First-principles data

Formula, System, Method, Remark, "Segregation energy from its most stable form, off the lattice sites beside an empty Co site, in bulk CoSi2 (negative if bound) (most stable site) [eV]"
Co-site Mg at the Σ11 symmetric tilt grain boundary with (113) boundary plane and [1-10] tilt axis in fluorite CoSi2, 0.94 nm² per solute atom, RPBE, not checked against measurements, -2.22